First-principles data

| Formula | Symmetry | System | Theory | Result |
|---|---|---|---|---|
| TaAu5 | - | thin film exposing the (10-10) face, ~13 Å thick ({11-20} of the parent hexagonal lattice), outermost Au replaced by Cu | GGA-PBEsol | mean distance to the closest neighbouring atom 2.614 Å; thickness t measured between outermost atomic centres 10.75 Å; nearest-neighbour separation between a substitutional atom and the host film 2.485 Å |
| hexagonal ZrPdAg | #194 | (10-10) face, 12.3 Å slab | r²SCAN | mean distance to the closest neighbouring atom 2.658 Å; distance between the top and bottom atomic planes of the slab 10.66 Å; closest atom–atom distance 2.547 Å |
| Hf6Zr2N | Fm-3m | (111) surface, 10.3 Å film | r²SCAN | mean distance to the closest neighbouring atom 2.398 Å; distance between the top and bottom atomic planes of the slab 7.639 Å; closest atom–atom distance 2.192 Å |
| Sr3PdP4 | Immm | (100) surface, 11.5 Å film | r²SCAN | mean distance to the closest neighbouring atom 2.557 Å; distance between the top and bottom atomic planes of the slab 9.381 Å; closest atom–atom distance 2.146 Å |